Simulation summary

crystal & symmetry & system & functional & remark & result \\
\hline
NaAuO2 (sodium aurate) & #63 & (100) surface plane, 9.0 Å thick film & DFT (PBEsol) & - & specific surface energy 0.24 J/m² \\
Sr2RuNbO6 & Fm-3m & Fe substituting for Ru, 1 in 4 & hybrid DFT (HSE06) & doubtful: the run may have ended in a false, metastable or unconverged electronic or spin state & total magnetic moment per cell 4 Bohr magnetons; maximum local spin moment 1.027 Bohr magnetons \\
Ta2W3(110) slab & #123 & 9.0 Å thick film & EAM (force field) & - & specific surface energy 2.27 J/m² \\
BeZnSn2As4(100) slab & #121 & 14.4 Å thick film & DFT (r2SCAN) & - & ionisation energy 4.49 eV \\